DFT results

- GaSb (space group F-43m), in shear on (001) along [110], other stresses relaxed: DFT (r2SCAN) (remark: this method missed its lab check) ideal shear strength (ISS) taken as the first peak in true stress 8.02 GPa, τ_ideal/G 0.185
- Re (rhenium) (space group P63/mmc, #194), pure shear stress on the (0001) plane in the [2-1-10] direction: DFT (r2SCAN) (remark: this method missed its lab check; in r2SCAN the structure is unstable, or nearly so, even before it's strained; earlier instabilities weren't tested) ideal shear strength (ISS) taken as the first peak in true stress 17.0 GPa, τ_ideal/G 0.103
- MoS2 (moly disulfide) (space group P63/mmc, #194), 2H, relaxed (pure) shear in the (0001)[1-100] system: rev-vdW-DF2 (remark: the same calculation in r2SCAN+rVV10 missed its lab check) ideal shear strength (ISS) taken as the first peak in true stress 0.59 GPa
- MgAl2O4 (magnesium aluminium oxide) (space group Fd-3m, #227), spinel-type structure, shear on the (111) plane in the [11-2] direction, remaining stresses relaxed to zero: RPBE (remark: the same calculation in r2SCAN missed its lab check; in r2SCAN an instability sets in before the peak) ideal shear strength (ISS) taken as the first peak in true stress 20.2 GPa
- ZnO (zinc monoxide) (space group P63mc, #186), wurtzite-type, shear along [1-100] on (0001) superimposed on a constant 8 GPa hydrostatic pressure, other stresses relaxed, stress and strain excluding the hydrostatic preload: RPBE (remark: not checked against measurements) ideal shear strength (ISS) taken as the first peak in true stress 6.60 GPa, engineering shear strain at peak shear stress 31.5 %
- KTaO3 (potassium metatantalate) (space group Pm-3m, #221), cubic perovskite, (001)[110] shear, remaining stress components relaxed: RPBE (remark: the same calculation in r2SCAN missed its lab check; in r2SCAN an instability sets in before the peak) ideal shear strength (ISS) taken as the first peak in true stress 33.9 GPa
- RhSi (rhodium monosilicide) (space group P213, #198), B20 structure, shear on the (001) plane in the [010] direction, all other stress components relaxed to zero: RPBE (remark: the same calculation in r2SCAN missed its lab check) ideal shear strength (ISS) taken as the first peak in true stress 9.87 GPa
- BaTiO3 (barium metatitanate) (space group P4mm, #99), tetragonal perovskite structure, shear on the (011) plane in the [100] direction, all other stress components relaxed: DFT (PBEsol) (remark: the same calculation in r2SCAN missed its lab check; in r2SCAN the structure is unstable, or nearly so, even before it's strained; the structure may change to another form before the highest stress; earlier instabilities weren't tested) ideal shear strength (ISS) taken as the first peak in true stress 13.2 GPa
- InAs (space group F-43m), in shear on (111) along [1-10], other stresses relaxed: RPBE (remark: the same calculation in r2SCAN missed its lab check) ideal shear strength (ISS) taken as the first peak in true stress 3.89 GPa
- Ni (nickel) (space group Fm-3m, #225), pure shear stress on the (111) plane in the [-1-12] direction: RPBE (remark: the same calculation in PBEsol missed its lab check; in PBEsol an instability sets in before the peak) ideal shear strength (ISS) taken as the first peak in true stress 15.2 GPa